When an O atom (bonded to 1 In and 2 Ga; to 1 In, 2 Ga and 1 Zn without the defect; 2.83 Å from the defect) at an O vacancy (charge +2; the missing O was bonded to 1 In, 1 Ga and 2 Zn; nearest metals Zn at 2.2 Å, Zn at 2.4 Å, In at 2.4 Å, Ga at 3.0 Å and In at 3.6 Å) in InGaZnO₄ in the amorphous state is calculated with DFT (r2SCAN) (remark: such values missed their lab check; a learned potential made the glass; includes a lasting rearrangement of the glass), the ¹⁷O QCC (C_Q) is 5.11 MHz and the EFG asymmetry parameter η is 0.83.